Al2TaC2 (C2/c)
functional: DFT (r2SCAN)
θ_D^el: 488.0 K

P1 Ru1 Sb1 (Pmn2_1)
functional: DFT (r2SCAN)
θ_D^el: 469.5 K

Al1 Au1 Mg2 Te4 (I-42m)
functional: DFT (r2SCAN)
θ_D^el: 188.0 K

ordered In0.875Al0.125N (Amm2)
functional: PET-MAD-S 1.6 (machine-learned potential)
θ_D^el: 412.0 K

S2 Sc1 (C2/m)
functional: DFT (r2SCAN)
θ_D^el: 446.6 K

KLi2LaBi2 (P-3m1)
functional: DFT (r2SCAN)
θ_D^el: 201.8 K

Ge2 Sr1 Te3 (P-3m1)
functional: DFT (r2SCAN)
θ_D^el: 252.3 K

Cs2 F4 In1 K1 (Cm)
functional: DFT (PBEsol)
θ_D^el: 142.1 K

Cd1 Mg1 Se4 Zn2 (I-42m)
functional: DFT (PBEsol)
θ_D^el: 233.8 K

Ta3PdAu2Zn6 (Cmmm)
functional: DFT (r2SCAN)
θ_D^el: 279.1 K

V8CrRe (C2/m)
functional: DFT (PBEsol)
θ_D^el: 364.1 K

Al1 Rh1 Sr2 (R3m)
functional: hybrid DFT (HSE06)
θ_D^el: 154.1 K

Fe1 Si2 Zr2 (C2/m)
functional: DFT (PBEsol)
θ_D^el: 543.2 K

Ca1 Ge1 Pd1 (P2_1/c)
functional: DFT (PBEsol)
θ_D^el: 266.3 K

MnNi3Te2Se2 (Cmm2)
functional: DFT (PBEsol)
θ_D^el: 226.5 K

Ta2CrRu (P4/mmm)
functional: DFT (PBEsol)
θ_D^el: 368.0 K

Sc6SnTe4S (C2/m)
functional: DFT (PBEsol)
θ_D^el: 301.7 K

Co1 Fe3 Ni4 (I4/mmm)
functional: MACE-MPA-0 (machine-learned potential)
θ_D^el: 494.2 K

Ag1 O2 Sr1 (P4/mmm)
functional: DFT (PBEsol)
θ_D^el: 389.4 K

Ba1 Cd1 Ga2 Zn1 (Imm2)
functional: DFT (PBEsol)
θ_D^el: 250.1 K

As1 Br1 Sr2 (R-3m)
functional: HISS
θ_D^el: 218.2 K

Cd2PbO4 (Pbam)
functional: DFT (PBEsol)
θ_D^el: 297.6 K

Ag1 Al4 Co1 Pt2 (Cmmm)
functional: DFT (PBEsol)
θ_D^el: 306.2 K

Mg3 S1 Te2 (P3m1)
functional: DFT (r2SCAN)
θ_D^el: 227.6 K